Calculated properties

L12 Fe$_{3}$Pt (Pm$\bar{3}$m), (110) in-plane biaxial strain of -2.4% by MEAM (force field) => E$_{strain}$ 14.16 meV atom⁻¹, mean in-plane stress (negative in compression) -7.515 GPa
ordered GaSe$_{0.75}$S$_{0.25}$ (P6$_{3}$mc), (0001) in-plane biaxial strain of +1.2% by HSE06+D3(BJ) => calculated electronic band gap 1.66 eV
gallium(I) bromide (GaBr) (C2/m) by LDA => calculated direct band gap 0.783 eV
Bi2SiO5 (Cmc21), -3% uniaxial strain along [100], other dimensions held by PET-OMAD-S+D3(BJ) (machine-learned potential) => E$_{strain}$ 5.563 meV atom⁻¹, tension-positive uniaxial stress -4.449 GPa
PtSeS (P3m1) by optB88-vdW (remark: doubtful: it includes the strain energy of another functional's geometry) => mixing enthalpy with respect to P$\bar{3}$m1 PtS$_{2}$ and P$\bar{3}$m1 PtSe$_{2}$ 11.40 meV atom⁻¹
Ca$_{3}$GaO (Pm$\bar{3}$m) by r²SCAN => DOS near E$_{F}$ (about ±0.4 eV) 0.529 states/eV per atom
NaCaCoH$_{6}$ (F$\bar{4}$3m) by LDA => electron effective mass m* 0.64 m₀
CaOBr (C2/m) by r²SCAN+D4 => calculated electronic band gap 3.38 eV
Li$_{2}$MgCdBiSb (Pmm2), shear strain of +5.4% between the [001] and [100] directions by mTASK => calculated electronic band gap 1.41 eV
rutile-type iridium oxide, -1.5% axial strain in the [001] direction by MS-B86bl => DOS near E$_{F}$ (about ±0.2 eV) 0.488 states/eV per atom, E$_{strain}$ 3.764 meV atom⁻¹, tension-positive uniaxial stress -7.249 GPa
ScAl$_{2}$CNO (R$\bar{3}$m) by PBEsol => volume 11.1 Å^3/atom
TiPd2 (I4/mmm), +2% uniaxial strain along [100] by EAM (force field) => E$_{strain}$ 0.072 meV atom⁻¹, tension-positive uniaxial stress 0.067 GPa
BaZn2PtAu (I4mm) by rVV10 => volume 23.1 Å^3/atom
ordered GaP$_{0.875}$As$_{0.125}$ (R3m) by r²SCAN => formation energy -0.51 eV atom⁻¹
aluminum niobate (AlNbO$_{4}$) (Cmmm), (100) in-plane biaxial strain of +2% by TM => volume 10.7 Å^3/atom
LaAg$_{2}$GeSi (I4mm), (001) in-plane biaxial strain of +2.4% by r²SCAN-L => volume 21.0 Å^3/atom
LiLa$_{2}$FeO$_{6}$ (R$\bar{3}$) by PBEsol (remark: not the ground state) => magnetic moment per atom 0.30 μB/atom
In$_{4}$N$_{3}$P (P3m1) by r²SCAN (remark: without LO-TO splitting) => top zone-centre optical mode 553 1/cm
Eu4MgSe2Te3 (R3m) by HSE06 => magnetic moment per atom 2.80 μB/atom
Pd$_{3}$Al (P4/mbm) by PBEsol => a 5.326 Å, c-axis lattice parameter 4.036 Å, ρ 10.04 g/cm^3, average nearest-neighbour interatomic distance 2.546 Å
ZrAuGe$_{2}$ (P4/mmm) by OFR2 (remark: doubtful) => ⟨v$_{F}$⟩ 6.002 10⁵ m/s
AgGaTe2 (I-42d), +3.6% shear strain between [100] and [001] by HSE06 => calculated electronic band gap 1.14 eV; vs experiment: unstrained AgGaTe2 (chalcopyrite, I-42d): band gap = 1.31 eV (300 K, direct)
CdInAlTe$_{4}$ (I$\bar{4}$) by SCAN (remark: doubtful: it includes the strain energy of another functional's geometry) => formation energy -0.48 eV atom⁻¹
RhGaS (Pmn2$_{1}$), +2% axial strain in the [010] direction by HSE06 (remark: without LO-TO splitting) => top zone-centre optical mode 415 1/cm
K$_{2}$MnCl$_{4}$Br$_{2}$ (I4/mmm), (001) in-plane biaxial strain of +1.2% by LDA => maximum local spin moment 2.756 μB
AgAu$_{2}$Al (P6$_{3}$/mmc) by PET-OMat-S (machine-learned potential) => lowest ω$_{opt}$(Γ) (< 0 if imaginary) -26.43 1/cm
Zr$_{2}$IrCo$_{3}$ (R$\bar{3}$m) by HISS => DOS near E$_{F}$ (about ±0.2 eV) 0.642 states/eV per atom
ordered Mo$_{0.25}$W$_{0.75}$N$_{2}$ (P$\bar{6}$m2) by PBEsol => bulk modulus K 372 GPa
Sc$_{2}$TiNbGe$_{2}$ (P$\bar{4}$m2) by PBEsol => formation energy -0.75 eV atom⁻¹
Mg2LaYZn4In2 (C222) by r²SCAN => ρ 5.890 g/cm^3, average nearest-neighbour interatomic distance 2.710 Å, a 6.145 Å, cell length b 11.51 Å, c-axis lattice parameter 6.120 Å, average distance from La to its 16 nearest neighbors 3.449 Å
ordered In$_{0.25}$Ga$_{0.75}$P$_{0.75}$As$_{0.25}$ (R3m) by LDA (remark: doubtful: it includes the strain energy of another functional's geometry) => formation energy -0.31 eV atom⁻¹
WRuRhPt (Pmmm) by r²SCAN+SOC => DOS near E$_{F}$ (about ±0.2 eV) 0.749 states/eV per atom, ⟨v$_{F}$⟩ 3.842 10⁵ m/s